Calculated properties

## c-BN, Ti substitutional on B, charge -1, spin 1, about Td symmetry, nucleus: B with 4 N at 1.49 to 1.59 Å, 2.61 Å from the atom with the most spin, mean of 12 alike
r2SCAN on HSE06 geometries results
remark: in a test radical the isotropic part was over 25% off the all-electron value
isotropic ¹¹B hyperfine coupling a: 6.87 MHz
axial ¹¹B hyperfine coupling b (A∥ = a + 2b): 0.95 MHz